Simulation summary

HISS predicts that a (001)-oriented surface of monoclinic Pb2UTeO8 (P21/c) (11.9 Å film) has an ionization potential of 7.0 eV.
PBEsol gives the (11-20) surface of NaLi4NBr2 (R-3m) (3.8 Å film) an ionization potential of 3.1 eV.
HISS predicts that Cl_F in a sheet of AcFBrI (1 in 9) has an ionization potential of 7.9 eV.
N12 gives the (11-20) surface of Cs3K2AuAs2 (R-3m) (11.9 Å film) an ionization potential of 1.8 eV.
HSE06 gives a (001)-oriented surface of monoclinic FrCdI3 (francium cadmium iodide) (C2/m) (6.1 Å film) an ionization potential of 6.8 eV.
r2SCAN predicts that a (100)-oriented surface of monoclinic Hg2Cd3S3Se2 (C2) (14.1 Å film) has an ionization potential of 6.1 eV.
HSE06 predicts that a (100)-oriented surface of orthorhombic Si2GeSn (Ama2) (8.0 Å film, hydrogen-capped) has an ionization potential of 4.9 eV.
HSE06 predicts that a (11-20)-oriented surface of trigonal Na2LiCoH6 (sodium lithium cobalt hydride) (P-3m1) (5.0 Å film) has an ionization potential of 5.7 eV.
HISS predicts that the (001) surface of LuVO4 (P2/c) (10.1 Å film) has an ionization potential of 9.1 eV.
TASK gives a two-dimensional structure of trigonal SbTeCl (P3m1) (1 layer) (remark: doubtful) an ionization potential of 7.0 eV.
HSE06 predicts that a (100) film of CsCdAs (about 9 Å thick (on the ordered crystal's own axes), with P for the outermost As) has an ionization potential of 3.0 eV.
SOGGA gives a (10-11)-oriented surface of trigonal lithium hexafluorozirconate (P-31m) (12.6 Å film) an ionization potential of 9.7 eV.
TASK gives a two-dimensional structure of monoclinic Mo2S2SeTe (C2/m) (3 layers) (remark: doubtful) an ionization potential of 4.6 eV.
HSE06 predicts that a (100)-oriented surface of tetragonal SnCd2GeAs4 (I-42m) (11.8 Å film) has an ionization potential of 5.3 eV.
r2SCAN gives a (11-20)-oriented surface of hexagonal NaBeP (sodium beryllium phosphide) (P63/mmc) (5.5 Å film) an ionization potential of 4.7 eV.
HSE06 predicts that a (010)-oriented surface of orthorhombic Y2Se2Te (Immm) (8.4 Å film) has an ionization potential of 5.8 eV.
PBEsol predicts that a (010)-oriented surface of monoclinic Ga4InAs4Sb (Cm) (6.2 Å film) has an ionization potential of 4.9 eV.
LAK predicts that a (110)-oriented surface of tetragonal GeSi3 (I-42d) (3.9 Å film, hydrogen-capped) has an ionization potential of 5.3 eV.
PBEsol gives a (100)-oriented surface of tetragonal Tl2MgSiTe4 (I-42m) (8.3 Å film) an ionization potential of 5.4 eV.
EV93 gives a (001)-oriented surface of orthorhombic NiTi2O5 (nickel titanium oxide) (Cmcm) (14.8 Å film) an ionization potential of 4.1 eV.
r2SCAN+rVV10 predicts that the (100) surface of Ni2PtF8 (C2/m) (9.2 Å film) (remark: not the ground state) has an ionization potential of 7.4 eV.
r2SCAN+rVV10 gives a (110)-oriented surface of tetragonal calcium molybdate (I41/amd) (7.8 Å film) an ionization potential of 7.9 eV.
PBEsol predicts that a (11-20)-oriented surface of CuPt-ordered Ga2PAs (5.9 Å film) has an ionization potential of 5.2 eV.
HSE06 predicts that a (001)-oriented surface of monoclinic YSeO3F (P21/c) (10.6 Å film) has an ionization potential of 8.2 eV.